First-principles data

Task: estimate the r2SCAN result for Ca2C2H [C2/c].
Answer: ħω_p 1.69 eV, RMS Fermi velocity 2.38 ×10⁵ m/s, product of resistivity and mean free path 43.6 ×10⁻¹⁶ Ω m², lowest Drude plasma frequency 1.53 eV, plasma frequency along the direction where it is highest 1.82 eV and electrical resistivity times electron mean free path (ρ·λ) for transport along the best axis 40.0 ×10⁻¹⁶ Ω m²

Q: What does r2SCAN give for Hf2Pd3Cu4 [C2/m]?
A: The ħω_p is 3.88 eV, the RMS Fermi velocity is 5.51 ×10⁵ m/s, the product of resistivity and mean free path is 19.3 ×10⁻¹⁶ Ω m², the lowest Drude plasma frequency is 3.48 eV, the plasma frequency along the direction where it is highest is 4.40 eV and the electrical resistivity times electron mean free path (ρ·λ) for transport along the best axis is 15.8 ×10⁻¹⁶ Ω m².

Task: estimate the r2SCAN result for Ca2RhIr3P4 [P-4m2].
Answer: ħω_p 3.81 eV, RMS Fermi velocity 5.25 ×10⁵ m/s, product of resistivity and mean free path 19.1 ×10⁻¹⁶ Ω m², lowest Drude plasma frequency 1.75 eV, plasma frequency along the direction where it is highest 4.49 eV and electrical resistivity times electron mean free path (ρ·λ) for transport along the best axis 13.7 ×10⁻¹⁶ Ω m²

Task: estimate the r2SCAN result for NiGe2 [Fm-3m].
Answer: ħω_p 6.59 eV, RMS Fermi velocity 8.59 ×10⁵ m/s and product of resistivity and mean free path 10.3 ×10⁻¹⁶ Ω m²

Q: What does r2SCAN give for Ca2LaInO [P4/mmm]?
A: The ħω_p is 1.00 eV, the RMS Fermi velocity is 2.49 ×10⁵ m/s, the product of resistivity and mean free path is 145 ×10⁻¹⁶ Ω m², the lowest Drude plasma frequency is 0.59 eV, the plasma frequency along the direction where it is highest is 1.15 eV and the electrical resistivity times electron mean free path (ρ·λ) for transport along the best axis is 117 ×10⁻¹⁶ Ω m².

Q: What does r2SCAN give for La4Ni2InGe4 [C2/m]?
A: The ħω_p is 2.21 eV, the RMS Fermi velocity is 3.31 ×10⁵ m/s, the product of resistivity and mean free path is 35.6 ×10⁻¹⁶ Ω m², the lowest Drude plasma frequency is 1.72 eV, the plasma frequency along the direction where it is highest is 2.78 eV and the electrical resistivity times electron mean free path (ρ·λ) for transport along the best axis is 23.5 ×10⁻¹⁶ Ω m².

Task: estimate the r2SCAN result for SrCa5Ga6 [Cmmm].
Answer: ħω_p 5.50 eV, RMS Fermi velocity 8.45 ×10⁵ m/s, product of resistivity and mean free path 14.4 ×10⁻¹⁶ Ω m², lowest Drude plasma frequency 4.19 eV, plasma frequency along the direction where it is highest 6.14 eV and electrical resistivity times electron mean free path (ρ·λ) for transport along the best axis 11.6 ×10⁻¹⁶ Ω m²

Q: What does r2SCAN give for CaPtIn2 [Cmcm]?
A: The ħω_p is 4.86 eV, the RMS Fermi velocity is 7.18 ×10⁵ m/s, the product of resistivity and mean free path is 15.9 ×10⁻¹⁶ Ω m², the lowest Drude plasma frequency is 3.86 eV, the plasma frequency along the direction where it is highest is 5.59 eV and the electrical resistivity times electron mean free path (ρ·λ) for transport along the best axis is 12.8 ×10⁻¹⁶ Ω m².

Task: estimate the r2SCAN result for ThTl [Pbcm].
Answer: ħω_p 1.84 eV, RMS Fermi velocity 2.17 ×10⁵ m/s, product of resistivity and mean free path 34.2 ×10⁻¹⁶ Ω m², lowest Drude plasma frequency 1.24 eV, plasma frequency along the direction where it is highest 2.35 eV and electrical resistivity times electron mean free path (ρ·λ) for transport along the best axis 21.7 ×10⁻¹⁶ Ω m²

Task: estimate the r2SCAN result for ZrCu2Al2 [P4/nmm].
Answer: ħω_p 4.77 eV, RMS Fermi velocity 5.51 ×10⁵ m/s, product of resistivity and mean free path 12.8 ×10⁻¹⁶ Ω m², lowest Drude plasma frequency 4.32 eV, plasma frequency along the direction where it is highest 4.98 eV and electrical resistivity times electron mean free path (ρ·λ) for transport along the best axis 12.3 ×10⁻¹⁶ Ω m²

Task: estimate the r2SCAN result for Sr5LaZn6 [Cmmm].
Answer: ħω_p 3.44 eV, RMS Fermi velocity 4.66 ×10⁵ m/s, product of resistivity and mean free path 21.2 ×10⁻¹⁶ Ω m², lowest Drude plasma frequency 2.80 eV, plasma frequency along the direction where it is highest 3.92 eV and electrical resistivity times electron mean free path (ρ·λ) for transport along the best axis 17.0 ×10⁻¹⁶ Ω m²

Q: What does r2SCAN give for Au6GaSi [P-1]?
A: The ħω_p is 5.99 eV, the RMS Fermi velocity is 8.85 ×10⁵ m/s, the product of resistivity and mean free path is 12.8 ×10⁻¹⁶ Ω m², the lowest Drude plasma frequency is 5.63 eV, the plasma frequency along the direction where it is highest is 6.51 eV and the electrical resistivity times electron mean free path (ρ·λ) for transport along the best axis is 10.9 ×10⁻¹⁶ Ω m².